Calculated properties

wurtzite-derived Zn₂PN₃ / r²SCAN / net magnetization 0.00 Bohr magnetons per atom